1. CGe5Si6 (#5): DFT-PBEsol volume per atom 18.9 Å³/atom
2. As2Nb3P2Ta (#8): DFT-r2SCAN volume per atom 16.7 Å³/atom